Computed values

Sr₃Ca₃Zn₄Ga₂ (P3m1); AM05 (remark: doubtful: it includes the strain energy of another functional's geometry); Ca₃Zn₂Ga–Sr₃Zn₂Ga mixing energy (P3̄m1 endmembers as reference): 10.98 meV/atom
Sr5CaZn4Ga2 (P3m1); AM05 (remark: doubtful: it includes the strain energy of another functional's geometry); Ca₃Zn₂Ga–Sr₃Zn₂Ga mixing energy (P3̄m1 endmembers as reference): 7.380 meV/atom